DFT results

At the r²SCAN level, trigonal rubidium tellurite (Rb₂TeO₃) in P321, #150 ((0001) plane strained biaxially by -0.75%) shows an energy relative to the unstrained cell of 0.482 meV/atom and a mean in-plane stress, positive in tension of -0.446 GPa. At the optB88-vdW level, orthorhombic Pb₂SnSeTe₂ in Imm2, #44 shows a calculated smallest direct gap of 0.267 eV.